Calculated properties

compound & symmetry & system & method & remark & result & measured \\
\hline
Li$_{2}$PtF$_{6}$ & P4$_{2}$/mnm, #136 & (001) surface, 18.3 Å thick film & HSE06@PBE & - & calculated energy band gap 4.60 eV & - \\
Si$_{2}$CGe & P-4m2, #115 & (100) surface, 5.2 Å thick film & DFT (PBEsol) & - & work function 4.77 eV & - \\
InLiO & P4/mmm, #123 & (110) surface, 6.4 Å thick film & DFT (PBE) & - & density of states N(E) averaged over approximately E$_{F}$ ± 0.2 eV 0.187 states/eV per atom & - \\
SrO & - & (001) film, about 13 Å thick, with Cd for the outermost Sr & HSE03 & - & ionisation energy 6.28 eV & - \\
Mg3ICl5 & P31m & - & r2SCAN+D3(BJ) & - & mass per unit volume 2.811 g cm⁻³; mean NN distance 2.527 Å; cell length a 6.403 Å; unit-cell parameter c 6.274 Å; average distance from I to its 3 nearest neighbors 2.845 Å; average distance from Cl to its 3 nearest neighbors 2.509 Å & - \\
wurtzite AlN & P6$_{3}$mc, #186 & (10-10) surface, 5.4 Å thick film & HSE06@PBE & - & calculated min. direct gap 3.840 eV & bulk AlN (wurtzite, P63mc): band gap = 6.02 eV (298 K) \\
ScAsSe$_{2}$Te & R3m, #160 & sheet, 1 layer thick & PET-OMat-S+D3(BJ) (machine-learned potential) & - & cleaving energy 0.61 J/m^2 & - \\
Hf2ZrNbN4 & Cmmm & - & DFT (PBEsol) & - & cell length a 6.338 Å; cell parameter along the b axis 8.976 Å; unit-cell parameter c 3.168 Å & - \\
ScIn$_{2}$N$_{3}$ & Cc, #9 & - & MACE-MPA-0 (machine-learned potential) & - & polycrystalline shear modulus in the Voigt-Reuss-Hill approximation 44.98 GPa; E$_{VRH}$ 119.3 GPa; Poisson's ratio (Hill) 0.326; isotropic aggregate V$_{P}$ 5.567 km/s; v$_{t}$ (polycrystal) 2.829 km/s; θ$_{D}$ from the mean sound velocity 377.9 K & - \\
SrS & - & (110) film, ~8 Å thick, outermost Sr replaced by Sn & optB88-vdW & - & calculated min. direct gap 1.116 eV & - \\
TaCr$_{2}$ & P6$_{3}$/mmc, #194 & (10-10) surface, 4.2 Å thick film & DFT (PBEsol) & doubtful & mean NN distance 2.363 Å; separation of the film's two opposite outermost atomic planes 2.459 Å; minimum atomic pair distance r$_{min}$ 2.143 Å & - \\
TiTaSi$_{4}$ & F222, #22 & (110) surface, 8.3 Å thick film & DFT (PBEsol) & - & density of states N(E) averaged over approximately E$_{F}$ ± 0.2 eV 0.534 states/eV per atom & - \\
rock-salt SnTe & - & (001) surface, 12.6 Å thick film & revPBE & doubtful: the k-points may have missed a band edge, or a crossing of bands & calculated min. direct gap 0.678 eV & bulk SnTe (Fm-3m): band gap = 0.3 eV (0 K) \\
Sn$_{2}$GeSe$_{6}$ & C2/m, #12 & sheet, 1 layer thick & PBE+D3(BJ) & - & cleaving energy 0.37 J/m^2 & - \\
ZnSiN$_{2}$ & P3m1, #156 & - & DFT (PBE) & - & cell length a 3.073 Å; unit-cell parameter c 5.271 Å & - \\
MoReSn2S8 & Pmm2 & - & PBE+D3(BJ) & - & cell length a 3.297 Å; cell parameter along the b axis 11.79 Å; unit-cell parameter c 6.217 Å & - \\